Computed values

[RPBE on rescaled r2SCAN geometries] additional B atom in a-Ta36Si14N50, in one cell, at the most stable site, with nearby atoms Si 2.05, Si 2.15, Ta 2.29, Ta 2.44, Ta 2.59, Ta 2.63, Ta 2.69, Ta 2.92 Å away, without zero-point energy (remark: not checked against measurements; a learned potential made the glass): minimum solution energy over sites, per atom, relative to α-rhombohedral B = 0.06 eV
[DFT (PBEsol)] additional O atom in a-VN, begun with parallel moments, in one cell, at the most stable site, with nearby atoms V 1.96, V 1.98, V 2.01, V 2.10 Å away, without zero-point energy (remark: not checked against measurements; a most stable site has a host atom moved to another place, and a lower one may have been missed; a learned potential made the glass): dissolution energy per atom from gaseous triplet O2 at the most stable site = -3.34 eV
[RPBE on rescaled r2SCAN geometries] additional Br atom in a-WSi2, in one cell, at the most stable site, with nearby atoms W 2.55, W 2.59, Si 2.86, W 2.96 Å away, without zero-point energy (remark: not checked against measurements; a site's energy may be too low, if the glass itself settled; a most stable site has a host atom moved to another place, and a lower one may have been missed; a learned potential made the glass): solution energy Es per dissolved atom at the energetically preferred site, from Br2 gas = 1.57 eV
[RPBE on rescaled r2SCAN geometries] additional O atom in a-Pd80Si20, in one cell, at the most stable site, with nearby atoms Si 1.66, Pd 2.23, Pd 2.27, Pd 2.44 Å away, without zero-point energy (remark: not checked against measurements; a learned potential made the glass): dissolution energy per atom from gaseous triplet O2 at the most stable site = -0.49 eV
[DFT (r2SCAN)] an extra C atom in amorphous WN, mean over cells, without zero-point energy (remark: not checked against measurements; a most stable site has a host atom moved to another place, and a lower one may have been missed; a cell of the glass isn't fully settled; a learned potential made the glass): dissolution energy at the most stable site, per atom, with diamond as reference = 0.01 eV
[DFT (r2SCAN)] additional F atom in a-Ru80P20, mean across simulation boxes, uncorrected for zero-point motion (remark: not checked against measurements; a most stable site has a host atom moved to another place, and a lower one may have been missed; a learned potential made the glass): solution energy Es per dissolved atom at the energetically preferred site, from F2 gas = -0.87 eV
[DFT (r2SCAN)] an extra F atom in amorphous TiN, in one cell, at the most stable site, with nearby atoms Ti 2.06, Ti 2.13, Ti 2.13 Å away, without zero-point energy (remark: not checked against measurements; the glass itself settled at a site, which makes this unsure; a most stable site has a host atom moved to another place, and a lower one may have been missed; a learned potential made the glass): solution energy Es per dissolved atom at the energetically preferred site, from F2 gas = -5.23 eV